Simulation summary

[r²SCAN] intermetallic MgIrSn (No. 216): absorption cross section per particle volume (C_abs/V) for a small sphere immersed in water, 400 to 700 nm = 23 μm²/μm³, absorption cross section per particle volume (C_abs/V) for a small sphere immersed in water, 700 to 1350 nm = 4.5 μm²/μm³
[r²SCAN+rVV10] SrLaAgSeS₂ (No. 63): principal component of the electric field gradient at the sulfur site = 5.80 ×10²¹ V/m², S quadrupolar asymmetry parameter ηQ = 0.06, absolute value of the nuclear quadrupole coupling constant of sulfur = 9.73 MHz, highest NQR transition frequency for S = 4.87 MHz
[r²SCAN] intermetallic ZrTa₂Ga₄ (No. 139): ⟨q_Bader⟩(Zr) = 1.46 e, ⟨q_Bader⟩(Ta) = 0.60 e, ⟨q_Bader⟩(Ga) = -0.67 e
[r²SCAN] CuNi5Te8 (F-43m): L* (CIELAB colour) = 79, CIELAB a* (+ red, − green) = 0.00, CIELAB yellow-blue coordinate b* = 5, metric chroma C*ab = 5